KNbO3(001) thin-film capacitor (polar tetragonal P4mm phase) with TiC(001) electrodes at zero bias (short circuit), 16 cation planes thick, ending in NbO2 below and KO above, rock-salt TiC strained to fit the film, abrupt single-domain model, polarized away from the top interface by PBEsol on r2SCAN+rVV10 geometries (remark: not checked against measurements; the electrode is strained by up to 8.1%; sensitive to the k-mesh; carriers spilled into the film in r2SCAN+rVV10, so barriers and fields reflect a pinned band edge, not the interface) => out-of-plane electric field in the film (negative when opposite to the polarization) -1.8 MV/cm
short-circuited metal-insulator-metal stack (metal: Pt(111), insulator: wurtzite Al0.67Sc0.33N(0001)), 8 cation planes thick, ordered alloy with zigzag chains of the rarer cation, fcc Pt strained to fit the film, abrupt single-domain model, with 1/3 N removed and 1/3 O added for each outermost cation at its top interface, polarized away from the top interface by LDA on r2SCAN+rVV10 geometries (remark: not checked against measurements) => out-of-plane electric field in the film (negative when opposite to the polarization) 0.9 MV/cm
(001)-oriented polar orthorhombic ZrO2 film (space group Pca2_1) between two short-circuited IrAl(110) electrodes, thickness 8 cation planes, CsCl-structured IrAl strained in plane to the ferroelectric, atomically sharp interfaces, monodomain, polarization with respect to the cubic fluorite phase by LDA on r2SCAN+rVV10 geometries (remark: not checked against measurements; sensitive to the k-mesh) => out-of-plane electric field in the film (negative when opposite to the polarization) 0.6 MV/cm
short-circuited metal-insulator-metal stack (metal: Al(111), insulator: wurtzite AlN(0001)), thickness = 8 cation planes, misfit strain applied to the fcc Al electrodes, abrupt interfaces and a single domain assumed by TASK on r2SCAN+rVV10 geometries (remark: not checked against measurements; an electrode reconstructed) => out-of-plane electric field in the film (negative when opposite to the polarization) 0.9 MV/cm
ferroelectric Pca2_1 Hf0.5Zr0.5O2(001) film sandwiched between W(110) electrodes under short-circuit conditions, 8 cation planes thick, ordered alloy, bcc W strained to fit the film, abrupt single-domain model, polarization counted from cubic fluorite, with W in place of all the outermost cations and 1 O added for each outermost cation at its top interface, polarized toward the top interface by r2SCAN+rVV10 (remark: not checked against measurements) => out-of-plane electric field in the film (negative when opposite to the polarization) -0.9 MV/cm
shorted capacitor of wurtzite Al0.67Sc0.33N (0001) on Pt(111) and under Ti-ended TiN(111), 8 cation planes thick, ordered alloy with zigzag chains of the rarer cation, fcc Pt and rock-salt TiN strained to fit the film, abrupt single-domain model, polarized away from the top interface by RPBE on r2SCAN+rVV10 geometries (remark: not checked against measurements; the top electrode is strained by up to 5.6%) => out-of-plane electric field in the film (negative when opposite to the polarization) 8.1 MV/cm
a shorted capacitor of tetragonal (P4mm) BaTiO3 (001) between SrO-ended SrMoO3(001) electrodes, 17 cation planes thick, ending in TiO2, cubic perovskite SrMoO3 strained to fit the film, abrupt single-domain model by PBEsol on r2SCAN+rVV10 geometries (remark: not checked against measurements; carriers spilled into the film in r2SCAN+rVV10, so barriers and fields reflect a pinned band edge, not the interface) => out-of-plane electric field in the film (negative when opposite to the polarization) -1.3 MV/cm
wurtzite-type Al0.67Sc0.33N(0001) capacitor with Ti-terminated TiN(111) electrodes at zero bias, 8 cation planes thick, ordered alloy with zigzag chains of the rarer cation, rock-salt TiN strained to fit the film, single domain, with 1/3 N added for each outermost cation at its top interface, polarized away from the top interface by r2SCAN+rVV10 (remark: not checked against measurements; the electrode is strained by up to 5.6%; an interface reacted; carriers spilled into the film in r2SCAN+rVV10, so barriers and fields reflect a pinned band edge, not the interface) => out-of-plane electric field in the film (negative when opposite to the polarization) 12.4 MV/cm
ferroelectric Pca2_1 Hf0.5Zr0.5O2(001) film sandwiched between Mo(110) electrodes under short-circuit conditions, 8 cation planes thick, ordered alloy, bcc Mo strained to fit the film, abrupt single-domain model, polarization counted from cubic fluorite, with 1 O removed for each outermost cation at its top interface, polarized toward the top interface by PBEsol on r2SCAN+rVV10 geometries (remark: not checked against measurements) => out-of-plane electric field in the film (negative when opposite to the polarization) -4.9 MV/cm
MFM capacitor of tetragonal (P4mm) PbTiO3 (001) with its Ir-terminated IrAl(001) top and bottom electrodes shorted, 16 cation planes thick, ending in TiO2 below and PbO above, CsCl-type IrAl strained to fit the film, abrupt single-domain model, polarized away from the top interface by RPBE on r2SCAN+rVV10 geometries (remark: not checked against measurements; the electrode is strained by up to 8.3%; carriers spilled into the film in r2SCAN+rVV10, so barriers and fields reflect a pinned band edge, not the interface) => out-of-plane electric field in the film (negative when opposite to the polarization) -2.6 MV/cm
tetragonal (P4mm) BaTiO3(001) sandwiched between SrO-terminated SrRuO3(001) electrodes under short-circuit conditions, TiO2-terminated film of 21 cation planes, cubic perovskite SrRuO3 electrodes coherently strained to the film, sharp interfaces, monodomain by PBEsol on r2SCAN+rVV10 geometries (remark: not checked against measurements; a band edge may be pinned at the Fermi level) => out-of-plane electric field in the film (negative when opposite to the polarization) -1.9 MV/cm
FE Hf0.5Zr0.5O2(111) (Pca2_1) between (111)-oriented rhodium plates with no voltage across them, 6 cation layers thick, ordered alloy, fcc Rh strained to match the film, abrupt interfaces, single domain, polarization relative to cubic fluorite by r2SCAN+rVV10 (remark: not checked against measurements) => out-of-plane electric field in the film (negative when opposite to the polarization) 0.7 MV/cm
BaTiO3(001) thin-film capacitor (polar tetragonal P4mm phase) with TiC(001) electrodes at zero bias (short circuit), 16 cation planes thick, ending in TiO2 below and BaO above, rock-salt TiC strained to fit the film, abrupt single-domain model, polarized toward the top interface by RPBE on r2SCAN+rVV10 geometries (remark: not checked against measurements; the electrode is strained by up to 8.2%; a band edge may be pinned at the Fermi level) => out-of-plane electric field in the film (negative when opposite to the polarization) -1.4 MV/cm
wurtzite-type Al0.67Sc0.33N(0001) capacitor with Hf-terminated HfN(111) electrodes at zero bias, monodomain ordered-alloy ferroelectric (zigzag minority-cation chains) 8 cation layers thick, B1 HfN constrained to its in-plane lattice, abrupt interfaces by r2SCAN+rVV10 (remark: not checked against measurements; a band edge is near the Fermi level in r2SCAN+rVV10, so carriers may spill into the film) => out-of-plane electric field in the film (negative when opposite to the polarization) -2.7 MV/cm
ferroelectric Pca2_1 ZrO2(001) film sandwiched between Mo(110) electrodes under short-circuit conditions, 6-cation-layer film, bcc-Mo strained to the film lattice, abrupt monodomain model, polarization referenced to the cubic fluorite phase by RPBE on r2SCAN+rVV10 geometries (remark: not checked against measurements; the film is so thin that its interfaces distort its middle) => out-of-plane electric field in the film (negative when opposite to the polarization) -0.7 MV/cm
ferroelectric Pca2_1 Hf0.5Zr0.5O2(111) film sandwiched between Ru(0001) electrodes under short-circuit conditions, thickness: 6 cation planes, alloy: ordered, electrodes: hcp Ru strained to the film, model: abrupt single-domain, P reference: cubic fluorite, top interface: +1/2 F per outermost cation, P direction: bottom to top by r2SCAN+rVV10 (remark: not checked against measurements) => out-of-plane electric field in the film (negative when opposite to the polarization) 1.7 MV/cm
tetragonal (P4mm) PbTiO3(001) sandwiched between SrO-terminated SrIrO3(001) electrodes under short-circuit conditions, TiO2-terminated film of 17 cation planes, cubic perovskite SrIrO3 electrodes coherently strained to the film, sharp interfaces, monodomain by RPBE on r2SCAN+rVV10 geometries (remark: not checked against measurements; carriers spilled into the film in r2SCAN+rVV10, so barriers and fields reflect a pinned band edge, not the interface) => out-of-plane electric field in the film (negative when opposite to the polarization) -4.0 MV/cm
wurtzite-type Al0.75Y0.25N(0001) capacitor with N-terminated NbN(111) electrodes at zero bias, monodomain ordered-alloy ferroelectric (zigzag minority-cation chains) 8 cation layers thick, B1 NbN constrained to its in-plane lattice, abrupt interfaces by r2SCAN+rVV10 (remark: not checked against measurements; the electrode is strained by up to 7.4%; an electrode reconstructed) => out-of-plane electric field in the film (negative when opposite to the polarization) -1.5 MV/cm
short-circuited metal-insulator-metal stack (metal: W(111), insulator: wurtzite AlN(0001)), tFE = 8 cation layers, W (bcc) strained to the FE, abrupt interfaces, single domain by r2SCAN+rVV10 (remark: not checked against measurements) => out-of-plane electric field in the film (negative when opposite to the polarization) -1.4 MV/cm
a shorted capacitor of polar (Pca21) HfO2 (001) between SrO-ended SrVO3(001) electrodes, 8 cation planes thick, cubic perovskite SrVO3 strained to fit the film, abrupt single-domain model, polarization counted from cubic fluorite by PBEsol on r2SCAN+rVV10 geometries (remark: not checked against measurements; the electrode is strained by up to 7.2%; sensitive to spin) => out-of-plane electric field in the film (negative when opposite to the polarization) 2.6 MV/cm
short-circuited metal-insulator-metal stack (metal: Nb(110), insulator: wurtzite AlN(0001)), tFE = 8 cation layers, Nb (bcc) strained to the FE, abrupt interfaces, single domain by PBEsol on r2SCAN+rVV10 geometries (remark: not checked against measurements) => out-of-plane electric field in the film (negative when opposite to the polarization) 2.6 MV/cm
a shorted capacitor of tetragonal (P4mm) PbTiO3 (001) between Pt(001) electrodes, 16 cation planes thick, ending in TiO2 below and PbO above, fcc Pt strained to fit the film, abrupt single-domain model, polarized toward the top interface by r2SCAN+rVV10 (remark: not checked against measurements) => out-of-plane electric field in the film (negative when opposite to the polarization) -0.2 MV/cm
(001)-oriented polar orthorhombic HfO2 (space group Pca2_1) between short-circuited oxygen-terminated RuO2(100) electrodes, 8 cation planes thick, rutile RuO2 strained to fit the film, abrupt single-domain model, polarization counted from cubic fluorite by r2SCAN+rVV10 (remark: not checked against measurements; an electrode reconstructed; sensitive to spin) => out-of-plane electric field in the film (negative when opposite to the polarization) -9.7 MV/cm
short-circuited metal-insulator-metal stack (metal: Pd(111), insulator: wurtzite GaN(0001)), thickness = 8 cation planes, misfit strain applied to the fcc Pd electrodes, abrupt interfaces and a single domain assumed by self-consistent HSE06 on r2SCAN+rVV10 geometries (remark: not checked against measurements; a hybrid is unreliable in the metal) => out-of-plane electric field in the film (negative when opposite to the polarization) -1.2 MV/cm